First-principles data

evGW@r2SCAN run on AuC2N3 in Cmcm, No. 63, +2.4% biaxial strain in the (001) plane, other dimensions held finished: calculated smallest direct gap = 5.128 eV
DFT (r2SCAN) run on Mg2CdZn2O5 in R-3m, No. 166, +1.5% uniaxial strain along [1-100], other dimensions held finished: calculated smallest direct gap = 2.028 eV